{"formula": "an N vacancy with added H near the interface of pseudomorphic Al0.25Ga0.75N on GaN(0001)", "case": "1.6 Å into the Al0.25Ga0.75N from interface 2, the N face, (000-1), of GaN against Al0.25Ga0.75N", "xc": "DFT (r2SCAN)", "remark": "one site in one model; the passivant doesn't stay bonded at the defect; not checked against measurements", "binding energy (positive if bound) relative to interstitial H 5.0 Å into the Al0.25Ga0.75N (Fermi level at the VBM of GaN) [eV]": 1.03, "binding energy (positive if bound) relative to interstitial H 5.0 Å into the Al0.25Ga0.75N (Fermi level at mid-gap of GaN) [eV]": 1.03}